| formula | symmetry | system | functional | result |
|---|---|---|---|---|
| Bi3SbSe3Te3 | Cm, no. 8 | - | PBEsol | lattice constant a 19.80 Å; lattice constant b 4.219 Å; lattice constant c 7.301 Å; density 7.521 g/cm³; mean distance to the nearest neighbour 2.928 Å; β of the conventional cell 97.83 ° |
| ordered In0.6Al0.4P | R3m, no. 160 | uniaxial strain ε = +2.4% along [0001] | PBEsol | lattice constant a 4.018 Å; lattice constant c 50.75 Å; density 3.885 g/cm³; mean distance to the nearest neighbour 2.459 Å; shortest distance from Al to its first shell of neighbours 2.383 Å; longest distance from Al to its first shell of neighbours 2.440 Å |